Simulation summary

compound, space group, method, energy relative to the R3c structure [meV/atom]
orthorhombic lithium tantalate, "Cmcm, #63", PET-MAD-S 1.6 (machine-learned potential), 197.1